Simulation summary

Formula & System & Method & Remark & Result \\
\hline
gaseous Al(vinyl)2 & name: divinylaluminium & binary-encounter-Bethe (BEB) theory on Hartree-Fock orbitals with an ωB97M-V threshold & this method missed its lab check & maximum total ionisation cross section by electron impact 13.4 Å² \\
gaseous LaMe2 & name: dimethyllanthanum & binary-encounter-Bethe (BEB) theory on G0W0 levels//ωB97X-D3(BJ) & not checked against measurements & maximum total ionisation cross section by electron impact 15.2 Å²; electron energy at the peak of the ionisation cross section 57 eV \\
gaseous Cu(nacnac)(OH2) & name: aqua(N,N'-dimethyl-2,4-pentanediiminato)copper & binary-encounter-Bethe (BEB) theory on G0W0 levels//ωB97X-D3(BJ) & not checked against measurements & maximum total ionisation cross section by electron impact 32.5 Å²; electron energy at the peak of the ionisation cross section 80 eV \\
gaseous GeCl3(NEtMe) & name: trichloro(ethylmethylamino)germane & binary-encounter-Bethe (BEB) theory on G0W0 levels//ωB97X-D3(BJ) & this method missed its lab check & maximum total ionisation cross section by electron impact 24.0 Å² \\
gaseous GeCl3I & name: trichloroiodogermane & binary-encounter-Bethe (BEB) theory on G0W0 levels//ωB97X-D3(BJ) & this method missed its lab check & maximum total ionisation cross section by electron impact 18.1 Å² \\
gaseous Sn(hmds)(OH) & name: (bis(trimethylsilyl)amido)(hydroxo)tin & binary-encounter-Bethe (BEB) theory on G0W0 levels//ωB97X-D3(BJ) & this method missed its lab check & maximum total ionisation cross section by electron impact 35.1 Å² \\
gaseous W(SiMe3)F5 & name: pentafluoro(trimethylsilyl)tungsten & binary-encounter-Bethe (BEB) theory on G0W0 levels//ωB97X-D3(BJ) & not checked against measurements & maximum total ionisation cross section by electron impact 22.2 Å²; electron energy at the peak of the ionisation cross section 90 eV \\
gaseous TiH4 & name: titanium tetrahydride & binary-encounter-Bethe (BEB) theory on G0W0 levels//ωB97X-D3(BJ) & not checked against measurements & maximum total ionisation cross section by electron impact 5.90 Å²; electron energy at the peak of the ionisation cross section 67 eV \\